- InTlGeCl6 [P312]: r2SCAN+rVV10 quadrupole coupling size (Cl) 19.4 MHz, highest NQR line (Cl) 10.7 MHz
- La3NiPd [C2/m]: r²SCAN quadrupole coupling size (Pd) 161 MHz, highest NQR line (Pd) 47.5 MHz